Computed values

compound, symmetry, case, functional, remark, result
GaBAs2, "Pmc2_1, No. 26", -, evGW0@r²SCAN, -, calculated band gap 0.80 eV
AgNpCsS3, "Cmcm, No. 63", -, DFT-LDA, -, density of states within about 0.4 eV of the Fermi level 1.091 states/eV per atom; spin polarisation near the Fermi level 99.98 %; largest spin moment on one atom 3.187 μB
Al6Fe5Mn, "P4/mmm, No. 123", -, PBEsol+SOC, -, magnetic moment 0.44 μB/atom
HgAg2Yb3Ge3, "Amm2, No. 38", -, HSE12s, -, density of states within about 0.4 eV of the Fermi level 0.461 states/eV per atom
Rh4Co2In2BC, I4/mmm, -, PET-OMat-S (machine-learned potential), -, bulk modulus 191 GPa
GdAgOS, P4/nmm, on the lattice of GdAgOSe, DD-r²SCANH, -, calculated band gap 2.31 eV
Co4Y2Si3P, "P4mm, No. 99", alternating spin-up and spin-down (100) planes, HSE06 hybrid DFT, doubtful: it includes the strain energy of another functional's geometry, energy relative to the ferromagnetic start 67.37 meV per Co atom
Sb2AsTe, P2/m, P2/m order with 67% unlike pairs, PET-MAD-S 1.6 (machine-learned potential), doubtful, volume 27.9 Å³/atom
HfTaV2Ge2, P4mm, -, r2SCAN meta-GGA, -, formation energy -0.57 eV/atom
Ti2MoSe2Te4, P3m1, -, r2SCAN meta-GGA, -, calculated band gap 0.00 eV
Ag2CsRbTe2, "P-3m1, No. 164", -, B3PW91, -, calculated smallest direct gap 1.694 eV
Pb3Sn2Si3, "Amm2, No. 38", +1.5% (001) biaxial strain, DFT (PBEsol), -, "energy relative to the unstrained cell 2.665 meV/atom; mean in-plane stress, positive in tension 0.895 GPa"
Pd2Bi, Cmc21, -, optB88-vdW, doubtful: it includes the strain energy of another functional's geometry, formation energy -0.19 eV/atom
Ag2HgMg3, "P4/mmm, No. 123", -, r2SCAN meta-GGA, doubtful, extinction coefficient at 589 nm 5.189
Pb2Mg2S2TeSe, "Pm, No. 6", -, r2SCAN meta-GGA, doubtful, hole mass (harmonic mean over directions) 0.347 m_e
Cu6LuO8, "Fm-3m, No. 225", -, r2SCAN meta-GGA, -, volume 12.9 Å³/atom